Computed values

1. antipolar orthorhombic (Pbca) HfO₂ doped with 3.12 cat.% Ba, charge-compensated by oxygen vacancies on 1.56% of the O sites, on a (111) polar-phase template at +2% epitaxial strain, in its own energetically favored orientation, one Hf₃₁BaO₆₃ quasirandom configuration: r²SCAN+rVV10 effective coordination number (ECN) of Ba 7.5, mean bond distance of Ba to its bonded neighbours 2.633 Å, effective coordination number (ECN) of Hf 6.6, mean bond distance of Hf to its bonded neighbours 2.142 Å, effective coordination number (ECN) of O 3.3, mean bond distance of O to its bonded neighbours 2.142 Å